Formula, Case, Theory, F–In distance for the 2 nearest In atoms among the neighbors of F and of its initial site [angstrom], Interatomic distance between F and the 3rd through 4th nearest of the indium atoms neighboring it or its unrelaxed position [angstrom]
InAs (indium arsenide), "F_As, net charge +2, off-centre F in the optimised geometry", r2SCAN, 2.25, 3.70